DFT results

We ran DFT-HSE06 on the (Fe_Ga + Mg_Ga) complex in wurtzite gallium nitride [P63mc, no. 186] (charge 0, spin 2, about Cs symmetry, nucleus: Ga with 4 N at 1.91 to 1.98 Å, 3.21 Å from the atom with the most spin, mean of 2 alike) (remark: the isotropic part lacks core polarization) and found that its ⁶⁹Ga principal hyperfine coupling constant (smallest in magnitude) is 8.81 MHz, its gallium-69 hyperfine parameter along the principal axis of second-strongest coupling is 9.51 MHz and its largest-magnitude principal value of the ⁶⁹Ga hyperfine tensor is 12.4 MHz.